Simulation summary

crystal, space group, case, lab value, method, calculated band gap [eV]
CdHg2STe2, Imm2, "(100) surface, 8.9 Å film", -, HISS+SOC, 1.37
monoclinic MgVI4, P2/m, "isolated sheet, 1 layer", -, HSE06+D3, 3.65
Ag4Cu5, -, "(001) slab, about 12 Å thick ({531} on the underlying cubic axes)", -, optB88-vdW, 0.00
corundum-type gallium oxide, -, -, "band gap 5.1 eV (α, corundum)", HISS, 5.81